r2SCAN run on intermetallic ScTi7Al24 (space group P4/mmm, tetragonal), (2 1 2) slab finished: E_surf = 1.81 J m⁻²
r2SCAN run on Ag16MnGe7O24 (space group P1, triclinic), (1 1 0) slab finished: E_surf = 0.74 J m⁻²
r2SCAN run on zirconium tantalum silicide Zr5TaSi4 (space group P4/m, tetragonal), (1 2 0) slab finished: E_surf = 2.33 J m⁻²
r2SCAN run on Cs2ZnSnTe4 (space group I-42m), (211) surface finished: E_surf = 0.23 J m⁻²
r2SCAN run on TiZn8Si7Sb16 (space group I-4, tetragonal), (1 0 3) slab (remark: may be polar) finished: E_surf = 0.64 J m⁻²
r2SCAN+rVV10 run on bismuth antimonide Bi3Sb (space group R3m, rhombohedral), (11-20) slab (remark: perhaps lowered by a distortion) finished: E_surf = 0.56 J m⁻²
r2SCAN run on Be8Cd8Ge16AsP31 (space group P1, triclinic), (1 0 -1) slab (remark: may be polar) finished: E_surf = 1.00 J m⁻²
r2SCAN+rVV10 run on CaCd4Te5 (space group P3m1), (10-10) surface finished: E_surf = 0.34 J m⁻²